DFT results

formula & space group & case & functional & result & measured \\
\hline
Cu$_{2}$ZnGeTeS$_{3}$ & #1 & temperature: 900, bands: hse06, carriers: electrons, doping: 19 & AMSET without the carriers' screening of phonons (r2SCAN's bands fitted to HSE06's, with spin-orbit coupling) & AMSET-calculated electron mobility μ$_{e}$ at 900 K 44 cm²/(V s); electron mobility μ$_{e}$ at 900 K along the second-highest-mobility axis (AMSET) 42 cm²/(V s); fraction of electron scattering due to polar phonons in the pure crystal at 900 K 82 %; 1/τ$_{POP}$ (electrons, pure crystal, 900 K) 73.4 per ps; μ$_{e}$ (n = 10¹⁹ cm⁻³, 900 K, AMSET) 35 cm²/(V s); AMSET n-type conductivity at 900 K for n = 10¹⁹ cm⁻³ 55 S/cm & - \\
LiPr4IrO8 & Cmmm & - & r2SCAN meta-GGA & V/N 14.3 Å3/atom & - \\
LiNd$_{2}$S$_{3}$ & #12 & - & r2SCAN, for the best-conducting or the mean polarisation & lowest plasmon energy (best-conducting or mean polarization) 1.57 eV & - \\
Ti$_{3}$Mn & #225 & - & r2SCAN meta-GGA & maximum local magnetic moment 3.39 μB; magnetisation μ$_{0M}$ 0.22 T; modulus of the electron spin polarization P(E$_{F}$) 74 % & - \\
SbAsTe$_{3}$ & #12 & - & QSGW & minimum vertical gap E$_{g}$,dir in qsGW 0.57 eV & - \\
G-phase Mg$_{6}$Ni$_{16}$Ge$_{7}$ & - & - & r2SCAN, Reuss's bound at 300 K & Reuss bulk modulus K$_{R}$ at 300 K (r2SCAN) 140.3 GPa & - \\
InSiAs & #44 & - & r2SCAN+rVV10 & bulk modulus 68 GPa & - \\
Ca$_{4}$Cu & #12 & - & r2SCAN meta-GGA & V/N 35.7 Å3/atom & - \\
CoOs$_{3}$ & #139 & - & r2SCAN meta-GGA & crystallographic density D$_{x}$ 18.90 g cm⁻³; decomposition energy ΔE$_{d}$ (compound minus competing phases) 569 meV atom⁻¹; cohesive energy 6.70 eV/atom; total density of states (TDOS) at E$_{F}$ 0.67 per eV per atom & - \\
HfVP & #62 & - & the Boltzmann equation for a metal (on r2SCAN's electron-phonon coupling, with PBEsol's spin-orbit correction) & electronic mean free path ℓ at T = 300 K 6.1 nm; phonon-limited electrical resistivity at 300 K 44.31 uOhm cm; electrical resistivity of a square nanowire 8 nm wide at 300 K (r2SCAN, with any SOC correction) 65.6 uOhm cm; Drude relaxation time at 300 K (r2SCAN, with any spin-orbit correction) 16.3 fs; resistivity anisotropy ρ$_{max}$/ρ$_{min}$ (r2SCAN, with any spin-orbit correction) 1.38; phonon-limited resistivity at 300 K along the most conductive direction (r2SCAN, with any spin-orbit correction) 39.78 uOhm cm & - \\
AlZr$_{4}$N$_{3}$ & #194 & gap: HSE06, wavelength: 365, period: 100, width: 30, height: 150 & Meep, on PBEsol & wire-grid extinction ratio (ER) at λ = 365 nm 18.0 dB; wire-grid polarizer transmittance at 365 nm 62 % & - \\
TmMn$_{2}$O$_{5}$ & #55 & gap: HSE06, wavelength: 193, period: 100, width: 30, height: 100 & Meep, on r2SCAN with the gap of HSE06 & wire-grid extinction ratio (ER) at λ = 193 nm 28.5 dB; wire-grid polarizer transmittance at 193 nm 41 % & - \\
Zn$_{2}$AlO$_{2}$N & #36 & - & Boltzmann equation in r2SCAN & relative coherence contribution to the lattice thermal conductivity at 300 K (r2SCAN) 0.74 %; lattice thermal conductivity anisotropy ratio κ$_{max}$/κ$_{min}$ at 300 K (BTE, r2SCAN) 1.13; 300 K lattice thermal conductivity (LTC) in the lowest-κ direction from r2SCAN Boltzmann transport calculations 23.57 W/m·K; mode-averaged phonon linewidth normalized by frequency at 300 K with the r2SCAN meta-GGA 1.0 %; r2SCAN BTE lattice thermal conductivity at 300 K, averaged over x, y and z 25.53 W/m·K & - \\
Al$_{5}$As$_{3}$Se$_{3}$ & #25 & - & r2SCAN meta-GGA & modulus of rigidity 30 GPa; Young's modulus (Y) 76 GPa & - \\
Ba$_{2}$InSbSe$_{5}$ & #36 & - & r2SCAN+rVV10 with independent particles and HSE06's gap & variation of the optical absorption onset with polarisation 0.22 eV; ε$_{∞}$ (IPA) 7.81; maximum theoretical power conversion efficiency (PCE) of a solar absorber layer 500 nm thick 12.3 %; linear absorption coefficient at a wavelength of 589 nm 0.48 per μm & - \\
Zn$_{2}$Ni$_{3}$O$_{8}$ & #12 & - & derived from AMSET without the carriers' screening of phonons (r2SCAN's bands fitted to HSE06's, with spin-orbit coupling), and from the phonons' Boltzmann equation (r2SCAN+U) & maximum p-type thermoelectric figure of merit at 600 K (κ$_{L}$ scaled from 300 K) 0.053 & - \\
Sc2BiO & P4/nmm & - & Meep, on r2SCAN+rVV10 & dense L/S contrast of the mask 93.8 %; mask-induced best-focus difference between two pitches 9.0 nm & - \\
KAgGeF$_{6}$ & #149 & - & r2SCAN+rVV10 & bulk modulus 30 GPa & - \\
BIBO (BIBO) & - & - & r2SCAN meta-GGA & static dielectric constant κ 8.6 & static permittivity = 13.8 (α, single crystal, 298 K, component eps33, constant stress) \\
HgVO$_{3}$ & #2 & - & r2SCAN+rVV10 & lattice thermal conductivity along the most conductive direction at 300 K (dispersion-corrected r2SCAN) 3.6 W/m·K & - \\
AcGaN & #129 & - & r2SCAN+rVV10 & formation energy per atom -0.95 eV/atom & - \\
stannite CuZn$_{2}$GaSe$_{4}$ & #121 & temperature: 300 & DFT (PBEsol) & lattice thermal conductivity κ$_{l}$ parallel to c at T = 300 K from Boltzmann transport calculations with the PBEsol functional 11.02 W/m·K & - \\
UNi$_{8}$ & #139 & - & Meep, on r2SCAN & dense L/S contrast of the mask 92.7 %; mask-induced best-focus difference between two pitches 10.4 nm & - \\
Al4CO4 & Cmc21 & temperature: 300, mass of: Al, mass: 58.0 & Boltzmann equation in r2SCAN, with Al's mass set to 58 & directionally averaged κ$_{L}$ at 300 K from the r2SCAN phonon BTE with one element's mass altered 37.85 W/m·K; lattice thermal conductivity along the most conductive direction at 300 K (BTE, r2SCAN, atomic mass of one element changed) 46.84 W/m·K; κ$_{lat}$ along the lowest-conductivity axis (T = 300 K, BTE, r²SCAN, mass of one atomic species changed) 29.28 W/m·K; ratio of maximum to minimum directional lattice thermal conductivity at 300 K from the Boltzmann transport equation with r2SCAN and an altered atomic mass for one element 1.60; isotopically pure average lattice thermal conductivity at 300 K (r2SCAN, BTE, one element's mass changed) 37.88 W/m·K; average phonon linewidth-to-frequency ratio at 300 K from the r2SCAN Boltzmann transport equation with the mass of one element modified 0.50 % & - \\